{"formula": "cubic InFe2Ta", "sg": "Fm-3m, no. 225", "xc": "HSE", "formation energy per atom [eV/atom]": 0.44}
{"formula": "trigonal AlGa3N3As", "sg": "P3m1, no. 156", "xc": "RPA@r2SCAN", "formation energy per atom [eV/atom]": -0.39}
{"formula": "Zn2Ge2P3Sb", "sg": "C2", "xc": "GGA-PBEsol", "formation energy per atom [eV/atom]": -0.12}
{"formula": "triclinic GaInZnTe2S2", "sg": "P1, no. 1", "xc": "r²SCAN", "formation energy per atom [eV/atom]": -0.65}